Calculated properties

The reaction O-H* + SiMe3Cl + MeNH2 → O-SiMe3* + MeNH2·HCl (first ligand exchange) on α-cristobalite SiO<sub>2</sub>(101) terminated by 4.9 non-geminal single silanol groups per nm² (1.63 nm² surface cell) was studied in ωB97M-V//r²SCAN+rVV10 with a CCSD(T) cluster correction (remark: not checked against measurements), where its E<sub>coads</sub> of both molecules before reaction, negative = bound equals -1.35 eV, its reaction energy ΔE, separated reactants → separated products equals -0.72 eV, its reaction energy excluding product desorption (separated reactants to adsorbed products) equals -2.15 eV and its E<sub>des</sub> of the gaseous product equals 1.44 eV.